First-principles data

compound, space group, theory, heat of formation [eV per atom]
Ru2YLaGe2Si4, "Amm2, orthorhombic", DFT (r2SCAN), -0.69